Compound  Symmetry  Case  Method  Remark  Result
Al5Mo3  Cmmm  -  GGA-PBEsol  -  ΔEf -0.15 eV/atom
Zr2Bi  I4/mmm  on the lattice of Ti2Bi  PET-MAD-S 1.6 (machine-learned potential)  -  wavenumber of the lowest-lying optical phonon at the Brillouin zone centre (negative if imaginary) 61.01 cm-1
HfTi4S4Se6  P3m1  -3.6% uniaxial strain along [1-100]  r2SCAN+D3(BJ)  -  mean lateral strain ε_lat 0.736 %
C2SiZr3  P6_3/mmc  -  GGA-PBEsol  -  ΔEf -0.91 eV/atom
PdSbTa6  Pm-3  -  MACE-MPA-0 (machine-learned potential)  -  longitudinal acoustic velocity (polycrystalline average) 4.648 km/s; vt (polycrystal) 2.223 km/s; elastic Debye temperature θD 285.6 K
Ca3Se4Sn  P4/mmm  -1.6% equibiaxial strain in (001)  HSE  -  calculated minimum direct band gap 0.582 eV; strain energy 5.900 meV atom⁻¹; average of the two in-plane principal stresses (tension taken as positive) -2.317 GPa
Hf2PdIn  P4/mmm  on the lattice of Hf2CuIn  rSCAN  -  density of states N(E) averaged over approximately EF ± 0.2 eV 0.758 states/eV per atom; average band velocity magnitude at EF 3.963 10⁵ m/s
La2P  Pnnm  -  PET-OMat-S (machine-learned potential)  without LO-TO splitting  highest phonon wavenumber at q = 0 (without LO–TO splitting) 253 cm-1
1T-VSe2  P-3m1  -  r²SCAN  -  magnetic moment per atom 0.36 μ_B/atom
O2V  P6_3mc  -  r2SCAN+D3(BJ)  -  wavenumber of the lowest-lying optical phonon at the Brillouin zone centre (negative if imaginary) -526.9 cm-1
wurtzite-derived Mg2SbN3  Cmc21  -  GW (G0W0 from r2SCAN)  -  calculated minimum direct band gap 2.902 eV
TaVGa  Imma  +1% biaxial strain in the (100) plane  r²SCAN  -  density of states N(E) averaged over approximately EF ± 0.2 eV 0.687 states/eV per atom; strain energy 3.204 meV atom⁻¹; average of the two in-plane principal stresses (tension taken as positive) 3.366 GPa
Sr2HfS4  Pbam  -1% uniaxial strain along [010]  QSGW  -  calculated minimum direct band gap 3.009 eV
GePdTe  F-43m  -  GGA-PBEsol  -  K0 97 GPa
CsKBr2  R-3m  -  HSE12  -  calculated band gap 5.77 eV
Al2Se4Te  I4/m  external pressure of 1.5 GPa  PET-OMat-S (machine-learned potential)  -  cell volume per atom 26.2 Å³/atom